When ordered PtS₀.₆SeTe₀.₄ [P3m1] (at 4 GPa) is calculated with rVV10, the lowest ω_opt(Γ) (< 0 if imaginary) is 26.31 cm⁻¹. When SrAg₂S₂ [I4₁/amd] (ε_[110] = -2%, uniaxial) is calculated with PET-OMat-S (machine-learned potential), the lowest ω_opt(Γ) (< 0 if imaginary) is 23.50 cm⁻¹. We ran r2SCAN meta-GGA on spinel cadmium indium oxide [Fd-3m] ((111) in-plane biaxial strain of +2.4%) and found that its lowest ω_opt(Γ) (< 0 if imaginary) is 85.06 cm⁻¹. When Ga₄NP₂Bi [Pmm2] is calculated with r2SCAN meta-GGA, the lowest ω_opt(Γ) (< 0 if imaginary) is 45.13 cm⁻¹. When NbTi₂C₂N [Amm2] is calculated with PET-OMat-S (machine-learned potential), the lowest ω_opt(Γ) (< 0 if imaginary) is 70.38 cm⁻¹. When SrPdP [I4₁md] (uniaxially strained by -1.5% along [100], zero transverse strain) is calculated with HSE06 hybrid DFT, the lowest ω_opt(Γ) (< 0 if imaginary) is 96.86 cm⁻¹. When LaPd₂Al [R-3m] is calculated with HISS, the lowest ω_opt(Γ) (< 0 if imaginary) is 88.11 cm⁻¹. When RbK2ReO4 [I-4] (-0.8% biaxial strain in the (001) plane) is calculated with r2SCAN meta-GGA, the lowest ω_opt(Γ) (< 0 if imaginary) is 76.21 cm⁻¹.